{"compound": "MnPS3", "space_group": "#162", "method": "r2SCAN+rVV10", "mean onsite force constant of the manganese atoms [N/m]": 68, "mean onsite force constant of the phosphorus atoms [N/m]": 379, "mean onsite force constant of the sulfur atoms [N/m]": 152}
{"compound": "La(CN2)Cl", "space_group": "#11", "method": "r2SCAN", "mean onsite force constant of the lanthanum atoms [N/m]": 138, "mean onsite force constant of the carbon atoms [N/m]": 873, "mean onsite force constant of the nitrogen atoms [N/m]": 490, "mean onsite force constant of the chlorine atoms [N/m]": 65}
{"compound": "Sr2ZnBiN", "space_group": "#11", "method": "r2SCAN+rVV10", "mean onsite force constant of the strontium atoms [N/m]": 78, "mean onsite force constant of the zinc atoms [N/m]": 136, "mean onsite force constant of the bismuth atoms [N/m]": 93, "mean onsite force constant of the nitrogen atoms [N/m]": 131}
{"compound": "Bi3SbTe6", "space_group": "#166", "method": "r2SCAN+rVV10", "mean onsite force constant of the bismuth atoms [N/m]": 71, "mean onsite force constant of the antimony atoms [N/m]": 66, "mean onsite force constant of the tellurium atoms [N/m]": 66}